Simulation summary

At the PET-OMat-S (machine-learned potential) level, Re2MoO9 (P4/mmm, no. 123) (biaxial ε_∥ = +3%, (110) plane) shows an E_strained − E_unstrained of 29.45 meV atom⁻¹ and an average in-plane stress (tensile positive) of 10.91 GPa.
At the r2SCAN meta-GGA level, hcp Cu (P6_3/mmc, no. 194) (biaxial ε_∥ = +2%, (0001) plane) (remark: doubtful) shows an E_strained − E_unstrained of 8.359 meV atom⁻¹.
At the PET-OMAD-S (machine-learned potential) level, clausthalite (PbSe) (uniaxial strain ∥ [111]: -3%, transverse dimensions constant) shows an E_strained − E_unstrained of 4.959 meV atom⁻¹ and a uniaxial stress (+ tensile, − compressive) of -1.880 GPa.
At the SevenNet-0+D3(BJ) (machine-learned potential) level, ordered Ga0.5Al0.5As0.5Sb0.5 (P3m1, no. 156) (uniaxial strain ε = +1% along [1-100]) shows an E_strained − E_unstrained of 0.465 meV atom⁻¹ and a uniaxial stress (+ tensile, − compressive) of 0.584 GPa.